Computed values

According to DFT-PBE, a Zn-on-Ga substitution (ZnGa) in gallium arsenide (No. 164) (1 out of 18) has a substitution energy E_sub of 0.25 eV. According to vdW-DF-C09, an isolated sheet of CNb2S2 (No. 166) (1-layer-thick film) has a workfunction of 5.53 eV.